Calculated properties

[r2SCAN+rVV10] C6H3CsN2O6 in P-1, no. 2: me* at 2° from [111] = 1.6 m0, me* at 13° from [01−1] = 6.5 m0, electron effective mass at 7° from the a axis = 22 m0
[r2SCAN meta-GGA] Al7Mg12Ba2 in P-3, no. 147: mean net atomic charge of Ba from Bader analysis = 1.14 e, mean net atomic charge of Mg from Bader analysis = 1.34 e, mean net atomic charge of Al from Bader analysis = -2.63 e